{"formula": "ringwoodite (Mg2SiO4)", "xc": "r2SCAN+rVV10", "magnetic moment per atom [μB/atom]": 0.00}
{"formula": "In2Se3", "sg": "Cm", "xc": "r2SCAN+rVV10", "magnetic moment per atom [μB/atom]": 0.00}
{"formula": "Cu2RuWO6", "sg": "C2/m", "xc": "r²SCAN", "magnetic moment per atom [μB/atom]": 0.00}
{"formula": "CsKAg4Te2Se", "sg": "C2/m", "xc": "r2SCAN+rVV10", "magnetic moment per atom [μB/atom]": 0.00}
{"formula": "Cu2HgRuSe4", "sg": "P21", "xc": "r2SCAN+rVV10", "magnetic moment per atom [μB/atom]": 0.00}
{"formula": "Ti3Mn3C", "sg": "Fd-3m", "xc": "GGA-PBEsol", "remark": "the magnetic order is undecided", "magnetic moment per atom [μB/atom]": 0.10}
{"formula": "Cr2Ga2C", "sg": "P63/mmc", "xc": "r²SCAN", "magnetic moment per atom [μB/atom]": 0.00}
{"formula": "RuIrSn6", "sg": "P4/n", "xc": "r²SCAN", "magnetic moment per atom [μB/atom]": 0.00}
{"formula": "BaFeSn", "sg": "P63/mmc", "xc": "r²SCAN", "magnetic moment per atom [μB/atom]": 0.00}
{"formula": "LiMgVO4", "sg": "Cmcm", "xc": "r2SCAN+rVV10", "magnetic moment per atom [μB/atom]": 0.00}
{"formula": "Cs2HgMnCl6", "sg": "I4/mmm", "xc": "HSE", "magnetic moment per atom [μB/atom]": 0.00}
{"formula": "Y2ZrNi3Si3", "sg": "P-6m2", "xc": "r²SCAN", "magnetic moment per atom [μB/atom]": 0.00}
{"formula": "NdTiTe3", "sg": "Pnma", "xc": "r2SCAN+rVV10", "remark": "4f moments left out", "magnetic moment per atom [μB/atom]": 0.20}
{"formula": "Ni(BF4)F2", "sg": "P-1", "xc": "r2SCAN+U", "magnetic moment per atom [μB/atom]": 0.00}
{"formula": "SmAlSF4", "sg": "Pm", "xc": "r2SCAN+rVV10", "remark": "4f moments left out", "magnetic moment per atom [μB/atom]": 0.00}
{"formula": "Al12O17", "sg": "Cmcm", "xc": "HSE", "magnetic moment per atom [μB/atom]": 0.00}